Task: estimate the rSCAN result for CsCl-type CoSi (space group Pm-3m) (-0.75% biaxial strain in the (001) plane).
Answer: magnetization M 0.45 μB per atom